Calculated properties

calcium ruthenium nitride (Ca₂RuN₂) in I4/mmm / PET-MAD-S 1.6 (machine-learned potential) / V/N: 15.9 Å3/atom